| Formula | Symmetry | Theory | Enthalpy of formation [eV/atom] | measured |
|---|---|---|---|---|
| Ba₃Ir₄Ge₄ | I4̄3m | r²SCAN+rVV10 | -0.61 | - |
| Hf₄NS | P6₃/mmc | DFT-r2SCAN | -1.24 | - |
| AcPtSn | P2₁/c | r²SCAN+rVV10 | -1.02 | - |
| ScIr4In4 | R-3m | DFT-r2SCAN | -0.44 | - |
| ZnGa2I4 | P21 | r²SCAN+rVV10 | -0.43 | - |
| Lu₂CI₂ | R3̄m | optB86b-vdW | -1.02 | - |
| InAlO₃ | P6₃/mmc | r²SCAN+rVV10 | -2.61 | - |
| CaAlB3O7 | Cmme | DFT-r2SCAN | -2.96 | - |
| scandium oxysulfide | P3̄m1 | DFT-r2SCAN | -3.33 | Sc2O2S (hexagonal, P63/mmc): formation enthalpy = -1828 kJ/mol (298 K) |
| Rb₃Sb₂Cl₉ | P3̄m1 | r²SCAN+rVV10 | -1.65 | - |
| Re2P | Pnma | DFT-r2SCAN | -0.31 | - |
| LuTeCl | C2/m | vdW-DF-cx | -1.71 | - |
| UTaO₅F | P1̄ | r²SCAN+rVV10 | -3.24 | - |
| vacancy-ordered double perovskite cesium tellurium chloride | - | r²SCAN+rVV10 | -1.61 | - |
| Rb3W2Co4As6 | I4/mmm | DFT-r2SCAN | -0.32 | - |
| Hg₄OF₆ | P4₂/nmc | DFT-r2SCAN | -1.40 | - |
| Au₃NbTe₄ | P4̄3m | r²SCAN+rVV10 | -0.24 | - |
| MgAl₂Te₄ | R3̄m | r²SCAN+rVV10 | -0.66 | - |
| ThSe | Fm-3m | DFT-PBE | -1.54 | - |
| melilite-type Sr₂ZnGe₂OS₆ | - | DFT-r2SCAN | -1.45 | - |
| RbBaBiF₆ | P6̄ | DFT-r2SCAN | -3.23 | - |
| ordered ZnTe₀.₂Se₀.₈ | I4̄ | r²SCAN+rVV10 | -0.76 | - |
| ZnBeS₂ | R3m | r²SCAN+rVV10 | -1.06 | - |
| BaRhGe₃ | I4mm | DFT-r2SCAN | -0.59 | - |